Computed values

We ran rev-vdW-DF2//r2SCAN+rVV10 on the reaction O-H* + Hf(NMe2)4 → O-Hf(NMe2)3* + HNMe2 (Hf(NMe2)4 = tetrakis(dimethylamido)hafnium) at a full inhibitor layer of (3-aminopropyl)triethoxysilane (bound by APTES + H* → SiC7H18NO2* + C2H6O; 1.7 per nm²), less one molecule per cell, on amorphous HfO$_{2}$ with 6.7 OH/nm² (1.19 nm² periodic slab model) (remark: not checked against measurements; one patch of a glass that a learned potential made; the reference layer relaxed to a lower form) and found that its E$_{TS}$ − E(separated reactants) is -0.85 eV, its barrier height measured from the adsorbed state is 0.35 eV, its shift of the transition-state energy by the inhibitor, inhibited less uninhibited surface, each at its best site is 0.82 eV, its reaction energy with the products still adsorbed, referenced to the separated reactants is -1.73 eV and its overall reaction energy, separated reactants to separated products is -1.26 eV.

We ran optB88-vdW//r2SCAN+rVV10 on the reaction SiH2(NEt2)2 → C8H21N2Si* + H* (by C-H scission; SiH2(NEt2)2 = bis(diethylamino)silane) at a full inhibitor layer of aniline (bound by aniline → C6H6N* + ½ H2; 5.4 per nm²) on clean Cu(111) (1.48 nm² periodic slab model) (remark: not checked against measurements; a surface atom is drawn up, over an unknown barrier; from a constrained structure, not a true saddle) and found that its E$_{TS}$ − E(separated reactants) is 1.88 eV, its barrier height measured from the adsorbed state is 2.65 eV and its shift of the transition-state energy by the inhibitor, inhibited less uninhibited surface, each at its best site is 2.04 eV.

We ran optB88-vdW//r2SCAN+rVV10 on the reaction Ru(tmm)(CO)3 → C7H5O3Ru* + H* (by C-H scission; Ru(tmm)(CO)3 = tricarbonyl(trimethylenemethane)ruthenium) at a full inhibitor layer of butyltrihydroxysilane (bound by Si(nBu)(OH)3 → SiC4H11O3* + ½ H2; 5.1 per nm²), less one molecule per cell, on bare Ru(0001) (1.57 nm² cell) (remark: not checked against measurements; an unconfirmed saddle; the reference layer relaxed to a lower form) and found that its E$_{TS}$ − E(separated reactants) is 0.99 eV, its barrier height measured from the adsorbed state is 1.69 eV and its shift of the transition-state energy by the inhibitor, inhibited less uninhibited surface, each at its best site is 3.71 eV.

When the reaction W(CO)6 → W(CO)5* + CO* at a full inhibitor layer of butanethiol (bound by BuSH → C4H9S* + ½ H2; 6.1 per nm²), less one molecule per cell, on bare W(110) (1.48 nm² cell) is calculated with rev-vdW-DF2//r2SCAN+rVV10 (remark: not checked against measurements; a structure isn't fully relaxed; the reference layer relaxed to a lower form; the top may be a constrained point on the way into the layer; the true top may be higher), the E$_{TS}$ − E(separated reactants) is 2.35 eV and the shift of the transition-state energy by the inhibitor, inhibited less uninhibited surface, each at its best site is 6.97 eV.